O vacancy with Mg in place of Hf beside it near the interface of amorphous HfO2 on amorphous SiO2, depth in a-HfO2 = 1.2 Å, relative to interface 1
functional: HISS
remark: one site in one model; a nearby site is lower; a lower state of another sort isn't counted; a lower structure may be missing; a hybrid's energy for a metal is a doubtful reference; not checked against measurements
passivation reaction energy (negative if exothermic) exchanging atoms with hcp Mg and hcp Hf (Fermi level at mid-gap of amorphous HfO2): 2.33 eV